We ran MS1 on the (100) surface plane of Hf2CN [P4/nmm] (9.7 Å film) (remark: doubtful: it includes the strain energy of another functional's geometry) and found that its specific surface energy is 3.4 J/m^2.

When the (010) surface plane of intermetallic WIrCo2 [Cmcm] (8.9 Å film) is calculated with r2SCAN+rVV10, the near-Fermi-level density of states (DOS, window half-width ≈ 0.2 eV) is 0.610 states/eV per atom, the spin polarisation of the electronic states near the Fermi level is -5.53 % and the largest on-site spin moment is 1.298 μB.

We ran DFT-PBEsol on the (11-20) surface of Ru3Pt2Ni [P3m1] (8.1 Å film) and found that its mean nearest-neighbour distance is 2.516 Å, its extent of the slab's atomic coordinates along the surface normal is 6.771 Å and its shortest interatomic contact is 2.393 Å.

When intermetallic Sr2MgAu3Al4 [C222] is calculated with hybrid DFT (HSE06), the near-Fermi-level density of states (DOS, window half-width ≈ 0.4 eV) is 0.418 states/eV per atom.